{"formula": "clean Cu(111) surface", "case": "surface Cu atom (bonded to 9 Cu, and to O of the adsorbate; 0.1 Å above the adsorbate-free surface's top heavy atom) beside intact adsorbed BuPO3H2, coverage 0.67 per nm²", "xc": "r2SCAN ΔSCF on r2SCAN+rVV10 geometries", "remark": "its lab check passed, but had no case like this", "Cu 2p3/2 binding energy (referenced to the Fermi level, calibrated to one measured line) [eV]": 932.40, "E_B(Cu 2p3/2) − E_B(substrate Cu 2p3/2) [eV]": -0.40, "Cu 2p3/2 XPS shift due to initial-state effects, measured from the substrate's own peak [eV]": -0.37, "relaxation contribution to the Cu 2p3/2 chemical shift with respect to the substrate peak [eV]": -0.03}